monoclinic ZrO2, N atom occupying an O lattice site, charge 0, spin 1/2, on the O site with 3 Zr at a mean 2.09 Å, about C1 symmetry, nucleus: Zr with 6 O at 2.04 to 2.27 Å and 1 N at 2.20 Å, 2.2 Å from the atom with the most spin
functional: DD-PBE0 on HSE06 geometries
remark: this charge is never the stable one; the isotropic part is numerically unsure by about 3 MHz; the isotropic part lacks core polarization
isotropic hyperfine parameter a for zirconium-91: 9.32 MHz

ordered Hf0.5Zr0.5O2 (space group Pc), Fe atom occupying a Hf lattice site, polar orthorhombic phase, Hf and Zr in alternate (001) planes, charge 0, spin 3, about C1 symmetry, nucleus: Zr with 7 O at 2.02 to 2.29 Å, 3.69 Å from the atom with the most spin
functional: r2SCAN on HSE06 geometries
remark: hardly checked against measurements for such a metal; a lower, rearranged state exists; the isotropic part is numerically unsure by about 3 MHz; the isotropic part lacks core polarization; in a test radical the isotropic part was over 25% off the all-electron value
isotropic hyperfine parameter a for zirconium-91: -1.54 MHz